| crystal | symmetry | case | method | calculated bandgap energy [eV] | experiment |
|---|---|---|---|---|---|
| Mo4Rh8Co3Ru | Cm | - | PBEsol | 0.0 | - |
| InSb | #53 | +3% uniaxial strain along [001], other dimensions held | PBEsol | 0.0 | unstrained InSb (cubic, F-43m): band gap 0.18 eV (300 K) |